Calculated properties

- bare W(110), reaction Hf(MeCp)2Me(OMe) → Hf(MeCp)2(OMe)* + Me* (Hf(MeCp)2Me(OMe) = methoxo(methyl)bis(methylcyclopentadienyl)hafnium) at a full inhibitor layer of 3-hexyne (bound by hexyne → C6H9* + ½ H2; 3.4 per nm²), less one molecule per cell,, 1.48 nm² cell, gas at 10 Pa: transition-state theory on rev-vdW-DF2//r²SCAN+rVV10 (remark: not checked against measurements; from a constrained structure, not a true saddle; the product can fall back, so it assumes a further step that takes 1 s; with estimated vibrations) log10(r_net / s⁻¹) per site at 150 °C, competing reactions neglected -23.4, log10(r_net / s⁻¹) per site at 250 °C, competing reactions neglected -22.3, log10(r_net / s⁻¹) per site at 350 °C, competing reactions neglected -21.4
- amorphous Al₂O₃ with 7.2×10¹⁴ OH/cm², reaction O-[C3H9Si]* + Mo(NMe2)4 → O-Mo(NMe2)3* + [C3H9Si]NMe2 (Mo(NMe2)4 = tetrakis(dimethylamido)molybdenum) at a full inhibitor layer of (dimethylamino)trimethylsilane (bound by SiMe3(NMe2) + H* → SiC3H9* + C2H7N; 2.7 per nm²), 1.11 nm² periodic slab, gas held at 10 Pa: transition-state theory on optB88-vdW//r²SCAN+rVV10 (remark: not checked against measurements; one patch of a glass that a learned potential made; the slab has a lower form; with estimated vibrations) log10(r_net / s⁻¹) per site at 150 °C, competing reactions neglected -23.1, log10(r_net / s⁻¹) per site at 250 °C, competing reactions neglected -19.7, log10(r_net / s⁻¹) per site at 350 °C, competing reactions neglected -17.4
- amorphous HfO₂ with 6.7×10¹⁴ OH/cm², reaction SiMe2(tBu)(NMe2) → SiMe2(tBu)* + NMe2* (with further changes of bonds; SiMe2(tBu)(NMe2) = (tert-butyl)(dimethylamino)dimethylsilane), 1.19 nm² periodic slab, gas held at 10 Pa: transition-state theory on optB88-vdW//r²SCAN+rVV10 (remark: r2SCAN+rVV10 missed its lab check on sticking probabilities; a lower path may exist; one patch of a glass that a learned potential made; other bonds change too; with estimated vibrations) log10(r_net / s⁻¹) per site at 150 °C, competing reactions neglected -15.6, log10(r_net / s⁻¹) per site at 250 °C, competing reactions neglected -13.4, log10(r_net / s⁻¹) per site at 350 °C, competing reactions neglected -11.9, log10(r_net / s⁻¹) per site at 450 °C, competing reactions neglected -10.9
- pristine Ru(0001), reaction Hf(NMe2)4 → Hf(NMe2)3* + NMe2* (Hf(NMe2)4 = tetrakis(dimethylamido)hafnium) at a full inhibitor layer of 1,3-dimethylimidazol-2-ylidene (bound by IMe → C5H7N2* + ½ H2; 3.8 per nm²), less one molecule per cell,, 1.57 nm² periodic slab, gas held at 10 Pa: transition-state theory on r²SCAN+rVV10 (remark: not checked against measurements; from a constrained structure, not a true saddle; the final products' energy is unknown; with estimated vibrations) log10(r_net / s⁻¹) per site at 150 °C, competing reactions neglected -56.7, log10(r_net / s⁻¹) per site at 250 °C, competing reactions neglected -47.1, log10(r_net / s⁻¹) per site at 350 °C, competing reactions neglected -40.6
- bare Cu(111), reaction [C4H9S]* + Ru(dmbd)(CO)3 → [C4H9S]Ru(dmbd)(CO)2* + CO (Ru(dmbd)(CO)3 = tricarbonyl(2,3-dimethylbutadiene)ruthenium) at a full inhibitor layer of butanethiol (bound by BuSH → C4H9S* + ½ H2; 6.1 per nm²), less one molecule per cell,, 1.48 nm² cell, gas at 10 Pa: transition-state theory on optB88-vdW//r²SCAN+rVV10 (remark: not checked against measurements; a higher saddle may lie on the way; a spectator ligand has slipped on or left its metal; with estimated vibrations) log10(r_net / s⁻¹) per site at 150 °C, competing reactions neglected -38.8, log10(r_net / s⁻¹) per site at 250 °C, competing reactions neglected -32.0, log10(r_net / s⁻¹) per site at 350 °C, competing reactions neglected -27.4
- amorphous SiO₂ with 4.1×10¹⁴ OH/cm², reaction O-H* + SiCl4 → O-SiCl3* + HCl, 1.45 nm² periodic slab, gas held at 10 Pa: transition-state theory on HSE06-D3(BJ)//r²SCAN+rVV10 (remark: r2SCAN+rVV10 missed its lab check on sticking probabilities; one patch of a glass that a learned potential made; the adsorbed and transition states count from slightly different forms of the surface; the slab has a lower form) log10(r_net / s⁻¹) per site at 150 °C, competing reactions neglected -6.9, log10(r_net / s⁻¹) per site at 250 °C, competing reactions neglected -5.7, log10(r_net / s⁻¹) per site at 350 °C, competing reactions neglected -4.9, log10(r_net / s⁻¹) per site at 450 °C, competing reactions neglected -4.2
- a-Si₃N₄ with an areal density of 4.3 per nm² for NH₂ and 4.3 per nm² for NH, reaction [C5HF6O2]* + RuO4 → [C5HF6O2]O2RuO2* at a full inhibitor layer of hexafluoroacetylacetone (enol) (bound by Hhfac + NH2* → C5HO2F6* + NH3; 1.7 per nm²), 1.16 nm² periodic slab, gas held at 10 Pa: transition-state theory on optB88-vdW//r²SCAN+rVV10 (remark: not checked against measurements; its edge-sharing tetrahedra may be unusually reactive; its electronic state is in doubt; one patch of a glass that a learned potential made; the product can fall back, so it assumes a further step that takes 1 s; the slab has a lower form; with estimated vibrations) log10(r_net / s⁻¹) per site at 150 °C, competing reactions neglected -2.0, log10(r_net / s⁻¹) per site at 250 °C, competing reactions neglected -4.1, log10(r_net / s⁻¹) per site at 350 °C, competing reactions neglected -5.5
- pristine Mo(110), reaction [C4H9S]* + Hf(NMe2)4 → NMe2* + [C4H9S]Hf(NMe2)3 (Hf(NMe2)4 = tetrakis(dimethylamido)hafnium) at a full inhibitor layer of butanethiol (bound by BuSH → C4H9S* + ½ H2; 5.9 per nm²), less one molecule per cell,, 1.54 nm² periodic slab, gas held at 10 Pa: transition-state theory on r²SCAN+rVV10 (remark: not checked against measurements; from a constrained structure, not a true saddle; the final products' energy is unknown; with estimated vibrations) log10(r_net / s⁻¹) per site at 150 °C, competing reactions neglected -62.8, log10(r_net / s⁻¹) per site at 250 °C, competing reactions neglected -52.0, log10(r_net / s⁻¹) per site at 350 °C, competing reactions neglected -44.6
- pristine (100) surface of TiN, reaction [C2H3O2]* + MoO2Br2 → Br* + [C2H3O2]MoO2Br* at a full inhibitor layer of acetic acid (bound by AcOH → C2H3O2* + ½ H2; 5.6 per nm²), 1.78 nm² periodic slab, gas held at 10 Pa: transition-state theory on optB88-vdW//r²SCAN+rVV10 (remark: not checked against measurements; from a constrained structure, not a true saddle; in the adsorbed product the ligand only bridges to the surface; the adsorbed precursor is ionized, so this holds only at about one per cell; the constraint may raise the top; the product can fall back, so it assumes a further step that takes 1 s; with estimated vibrations) log10(r_net / s⁻¹) per site at 250 °C, competing reactions neglected -13.7, log10(r_net / s⁻¹) per site at 400 °C, competing reactions neglected -14.0, log10(r_net / s⁻¹) per site at 550 °C, competing reactions neglected -14.2